crystal	case	functional	remark	net spin on all the Mg atoms [electrons]	net spin on all the O atoms [electrons]	net spin on all the Ti atoms [electrons]
MgO	Mg-site Ti complexed with a vacant Mg site, spin-1/2 center with charge +1, near-Cs symmetry	r2SCAN on HSE06 geometries	HSE06, which gave the structure, may spread the hole too far	-0.02	1.02	0.00